Simulation summary

Task: estimate the mBEEF result for neutral V_Y (site 1 of 2) in SnY4N2S in P-6m2, hexagonal (32-atom cell).
Answer: density of states within about 0.4 eV of the Fermi level 0.313 states/eV per atom

Task: estimate the r2SCAN result for neutral V_Mg (next to 2 Ag, 5 La, 4 Mg and 1 Pt) in AgPtLa2Mg4 in Amm2, orthorhombic (32-atom cell).
Answer: density of states within about 0.4 eV of the Fermi level 0.600 states/eV per atom

Q: What does OFR2 give for A15 PtV3?
A: The density of states within about 0.4 eV of the Fermi level is 1.208 states/eV per atom.

Task: estimate the r2SCAN+D3(BJ)+SOC result for neutral In_Ti (6-fold site) in InTi3N2 in P63/mmc, hexagonal (48-atom cell).
Answer: density of states within about 0.4 eV of the Fermi level 0.516 states/eV per atom

Q: What does PBEsol give for Au_Pt in PdPtMg2 in Cmmm, orthorhombic (1 in 8)?
A: The density of states within about 0.4 eV of the Fermi level is 0.258 states/eV per atom.

Q: What does HSEsol give for Pb_Sn in SnTi2N in P63/mmc, hexagonal (1 in 8)?
A: The density of states within about 0.4 eV of the Fermi level is 0.464 states/eV per atom.

Q: What does r2SCAN give for Zr6HfSc in Amm2, orthorhombic?
A: The density of states within about 0.4 eV of the Fermi level is 0.867 states/eV per atom.

Task: estimate the HISS result for Cd_Sn in SnAuNiSb in P3m1, trigonal (1 in 9).
Answer: density of states within about 0.4 eV of the Fermi level 0.278 states/eV per atom

Q: What does HSE06 give for Ir2Rh3Pt2 in C2/m?
A: The density of states within about 0.4 eV of the Fermi level is 0.929 states/eV per atom.

Q: What does LAK give for Ru_Pt in A15 PtNb3 (25% Ru)?
A: The density of states within about 0.4 eV of the Fermi level is 0.869 states/eV per atom.

Task: estimate the r2SCAN result for Ni3Nb2 in C2/m, monoclinic.
Answer: density of states within about 0.4 eV of the Fermi level 0.952 states/eV per atom

Task: estimate the HSE06 result for neutral Ga_Ir in GaIr3Y2 in R-3m, rhombohedral (24-atom cell) (remark: doubtful: the average over energy may be far from the value at the Fermi level itself, and can even change the other way).
Answer: density of states within about 0.4 eV of the Fermi level 0.422 states/eV per atom

Task: estimate the r2SCAN result for Sn_Ge (next to 1 Ge, 3 Pd and 5 Zr) in PdZr2Ge2 in C2/m, monoclinic (1 in 12).
Answer: density of states within about 0.4 eV of the Fermi level 0.478 states/eV per atom

Task: estimate the HISS result for Zn_Si in Nb5Si2P in Fmmm, orthorhombic (1 in 8).
Answer: density of states within about 0.4 eV of the Fermi level 0.348 states/eV per atom

Q: What does r2SCAN+D3(BJ)-ATM give for neutral Nb_Ti (next to 6 N) in Nb2Ti2CN3 in P4/mmm, tetragonal (32-atom cell)?
A: The density of states within about 0.4 eV of the Fermi level is 0.424 states/eV per atom.

Task: estimate the PBEsol result for Zr_Ru in rutile-type RuO2 (1 in 8).
Answer: density of states within about 0.4 eV of the Fermi level 0.639 states/eV per atom

Task: estimate the r2SCAN result for Nb_Sc in Cu2PdSc2 in P4/mbm, tetragonal (1 in 12).
Answer: density of states within about 0.4 eV of the Fermi level 0.731 states/eV per atom

Q: What does r2SCAN give for TiCu6GeSe8 in I-4m2?
A: The density of states within about 0.4 eV of the Fermi level is 0.541 states/eV per atom.

Task: estimate the r2SCAN+SOC result for CuZrGe in I4/mmm, tetragonal.
Answer: density of states within about 0.4 eV of the Fermi level 0.315 states/eV per atom

Task: estimate the LDA result for SnCu5 in R32, rhombohedral.
Answer: density of states within about 0.4 eV of the Fermi level 0.281 states/eV per atom

Q: What does LDA give for Mn_Fe in FeCoScSi2 in I-4m2, tetragonal (1 in 5)?
A: The density of states within about 0.4 eV of the Fermi level is 0.663 states/eV per atom, the spin polarisation near the Fermi level is -6.71 %, the net spin moment of the cell is 1.798 μB and the largest spin moment on one atom is 1.792 μB.

Q: What does rVV10 give for Pt4NiU in F-43m, cubic?
A: The density of states within about 0.4 eV of the Fermi level is 1.960 states/eV per atom.

Q: What does r2SCAN+D3(BJ) give for a neutral C interstitial in Ag5Al7 in Pm (24-atom cell)?
A: The density of states within about 0.4 eV of the Fermi level is 0.271 states/eV per atom.

Q: What does r2SCAN+D3(BJ) give for neutral Hf_Ir in PdIrHfSc in F-43m, cubic (32-atom cell)?
A: The density of states within about 0.4 eV of the Fermi level is 0.725 states/eV per atom.